| Compound | Space group | Functional | Plasma frequency [eV] | Rms Fermi velocity [×10⁵ m/s] | Resistivity times mean free path [×10⁻¹⁶ Ω m²] | Lowest plasma frequency [eV] | Highest plasma frequency [eV] | Resistivity times mean free path along best axis [×10⁻¹⁶ Ω m²] |
|---|---|---|---|---|---|---|---|---|
| rhombohedral Ca3LaPd8 | R3m | r²SCAN | 2.98 | 3.19 | 19.8 | 2.81 | 3.06 | 19.1 |